Task: estimate the the study of a defect (r2SCAN, along one configuration coordinate) result for As on O's site in Li2O in Pnma.
Answer: full width at half height of the defect luminescence band at 300 K 0.70 eV and defect electron-phonon coupling strength (Huang-Rhys S) 14.5

Q: What does the study of a defect (r2SCAN, along one configuration coordinate) give for vanadium replacing Hf in scheelite HfGeO4?
A: The full width at half height of the defect luminescence band at 300 K is 0.62 eV and the defect electron-phonon coupling strength (Huang-Rhys S) is 11.5.

Task: estimate the the study of a defect (r2SCAN, along one configuration coordinate) result for Si on S's site in Cu2Al2Se3S in C2.
Answer: full width at half height of the defect luminescence band at 300 K 0.22 eV and defect electron-phonon coupling strength (Huang-Rhys S) 4.7

Task: estimate the the study of a defect (r2SCAN, along one configuration coordinate) result for P on O's site in MgO2 in Pa-3.
Answer: full width at half height of the defect luminescence band at 300 K 0.68 eV and defect electron-phonon coupling strength (Huang-Rhys S) 24.3